Q: What does r²SCAN give for tetragonal CaZn4 (I4/mmm)?
A: The hyperbolic bandwidth is 0.00 eV and the absorptive part ε2 of the interband dielectric function averaged from 800 to 2500 nm is 27.

Task: estimate the r²SCAN result for monoclinic Ca8IrGa2 (C2/m).
Answer: hyperbolic bandwidth 0.00 eV and absorptive part ε2 of the interband dielectric function averaged from 800 to 2500 nm 26

Task: estimate the r²SCAN result for Au2Zn4Ga (C2/m).
Answer: hyperbolic bandwidth 0.00 eV and absorptive part ε2 of the interband dielectric function averaged from 800 to 2500 nm 48

Task: estimate the r2SCAN+rVV10 result for trigonal YbCd(OH)2Br2 (P3m1).
Answer: hyperbolic bandwidth 0.00 eV and absorptive part ε2 of the interband dielectric function averaged from 800 to 2500 nm 1.8

Task: estimate the r²SCAN result for tetragonal Ca4ScIn5 (P4/mmm).
Answer: hyperbolic bandwidth 0.00 eV and absorptive part ε2 of the interband dielectric function averaged from 800 to 2500 nm 25

Task: estimate the r²SCAN result for monoclinic Ni8GaSi2 (C2/m).
Answer: hyperbolic bandwidth 0.00 eV and absorptive part ε2 of the interband dielectric function averaged from 800 to 2500 nm 38

Q: What does r2SCAN+rVV10 give for monoclinic La4SbAsSe2 (P2/m)?
A: The hyperbolic bandwidth is 0.00 eV and the absorptive part ε2 of the interband dielectric function averaged from 800 to 2500 nm is 2.0.

Q: What does r²SCAN give for tetragonal Sc4TiN5 (I4/mmm)?
A: The hyperbolic bandwidth is 0.00 eV and the absorptive part ε2 of the interband dielectric function averaged from 800 to 2500 nm is 6.5.

Q: What does r²SCAN give for monoclinic Ta2NbZn (P21/m)?
A: The hyperbolic bandwidth is 0.00 eV and the absorptive part ε2 of the interband dielectric function averaged from 800 to 2500 nm is 55.

Task: estimate the r²SCAN result for Y3Rh2Cu (P4/mmm).
Answer: hyperbolic bandwidth 0.00 eV and absorptive part ε2 of the interband dielectric function averaged from 800 to 2500 nm 29

Task: estimate the r²SCAN result for orthorhombic Sr3In8Al3 (Immm).
Answer: hyperbolic bandwidth 0.00 eV and absorptive part ε2 of the interband dielectric function averaged from 800 to 2500 nm 49

Q: What does r²SCAN give for Y4Pd5Pt (C2/m)?
A: The hyperbolic bandwidth is 0.00 eV and the absorptive part ε2 of the interband dielectric function averaged from 800 to 2500 nm is 37.

Task: estimate the r²SCAN result for Ca4AuGa (C2/c).
Answer: hyperbolic bandwidth 0.00 eV and absorptive part ε2 of the interband dielectric function averaged from 800 to 2500 nm 34

Q: What does r²SCAN give for Y2AgZn3 (Fmmm)?
A: The hyperbolic bandwidth is 0.00 eV and the absorptive part ε2 of the interband dielectric function averaged from 800 to 2500 nm is 32.

Q: What does r2SCAN+rVV10 give for trigonal Ni2InTe3 (P-3m1)?
A: The hyperbolic bandwidth is 0.00 eV and the absorptive part ε2 of the interband dielectric function averaged from 800 to 2500 nm is 42.

Task: estimate the r²SCAN result for tetragonal Sc2MgIn9 (P4/mmm).
Answer: hyperbolic bandwidth 0.00 eV and absorptive part ε2 of the interband dielectric function averaged from 800 to 2500 nm 63